Calculated properties

Compound & Symmetry & System & Method & Result \\
\hline
A15 Mo3Sn & No. 223 & (001) plane strained biaxially by -2% & LDA & DOS near E_F (about ±0.2 eV) 0.598 states/eV per atom \\
LaAg3Al2 & Cmmm & - & HISS+SOC & DOS near E_F (about ±0.2 eV) 0.370 states/eV per atom \\
SrCaZn & No. 129 & - & HSEsol & DOS near E_F (about ±0.2 eV) 0.883 states/eV per atom \\
hexagonal trinickel nitride & - & (10-10) plane strained biaxially by -1.2% & r²SCAN+rVV10 & DOS near E_F (about ±0.2 eV) 0.544 states/eV per atom; strain energy per atom 2.711 meV per atom; avg. in-plane stress (+ = tension) -3.907 GPa \\
CaCd3Zn & No. 107 & - & GGA-PBEsol & DOS near E_F (about ±0.2 eV) 0.467 states/eV per atom; unscreened plasma energy averaged over polarisation directions 6.924 eV; Drude ħω_p (ab-plane component) 6.895 eV; direction-averaged ρλ 9.895 10⁻¹⁶ Ω m²; ρλ perpendicular to the c-axis 9.845 10⁻¹⁶ Ω m²; ρ_0λ along c 9.996 10⁻¹⁶ Ω m² \\
Ru5Ni & No. 123 & - & GGA-PBEsol & DOS near E_F (about ±0.2 eV) 1.237 states/eV per atom; G_H 176.2 GPa; E_Hill 445.7 GPa; elastic stiffness constant C11 589.4 GPa; elastic stiffness constant C12 130.3 GPa; elastic stiffness constant C13 241.2 GPa \\
LiBeAs & No. 187 & - & r²SCAN+D3(BJ) & DOS near E_F (about ±0.2 eV) 0.172 states/eV per atom; mean Fermi speed 13.00 10⁵ m/s \\
Mo3N & R-3c & - & r²SCAN+SOC & DOS near E_F (about ±0.2 eV) 0.671 states/eV per atom \\
Au2GaSb & R3m & - & rev-vdW-DF2 & DOS near E_F (about ±0.2 eV) 0.362 states/eV per atom; mean Fermi speed 9.913 10⁵ m/s \\
WRu2Cu & No. 40 & - & r²SCAN+SOC & DOS near E_F (about ±0.2 eV) 0.726 states/eV per atom \\
SrLaN4 & No. 5 & - & SCAN+rVV10 & DOS near E_F (about ±0.2 eV) 0.498 states/eV per atom \\
WReS3Te & P3m1 & - & rVV10 & DOS near E_F (about ±0.2 eV) 0.395 states/eV per atom \\
Pb4GeSn3 & No. 35 & [001] axis strained uniaxially by +1.2% & LDA & DOS near E_F (about ±0.2 eV) 0.188 states/eV per atom; strain energy per atom 0.490 meV per atom; tension-positive uniaxial stress 0.355 GPa \\
Ba2ZnIn & No. 123 & - & vdW-DF2 & DOS near E_F (about ±0.2 eV) 0.758 states/eV per atom; mean Fermi speed 3.692 10⁵ m/s; unscreened plasma energy averaged over polarisation directions 3.140 eV; Drude ħω_p (ab-plane component) 2.553 eV; ω_p ∥ c 4.068 eV; direction-averaged ρλ 27.59 10⁻¹⁶ Ω m² \\
Mg2Y3Ag & No. 123 & at the lattice parameters of Mg2Sc3Ag & GGA-PBEsol & DOS near E_F (about ±0.2 eV) 0.872 states/eV per atom; unscreened plasma energy averaged over polarisation directions 3.234 eV; Drude ħω_p (ab-plane component) 3.446 eV; ω_p ∥ c 2.763 eV; direction-averaged ρλ 16.97 10⁻¹⁶ Ω m²; ρλ perpendicular to the c-axis 14.64 10⁻¹⁶ Ω m² \\
BaCaZn2Cd2 & No. 164 & - & HSE & DOS near E_F (about ±0.2 eV) 0.681 states/eV per atom \\